Calculated properties

Task: estimate the r2SCAN+rVV10 result for a V_S^0 center (next to 3 Ta) in HfTaS2Te2 (#156) (24-atom simulation cell, with respect to the elemental phases).
Answer: formation energy 3.05 eV

Task: estimate the BEEF-vdW result for the (100) CoPt5 surface (#65) (thickness t = 7.7 Å).
Answer: density of states within about 0.2 eV of the Fermi level 1.319 states/eV per atom, spin polarisation near the Fermi level -24.15 % and largest spin moment on one atom 2.139 μB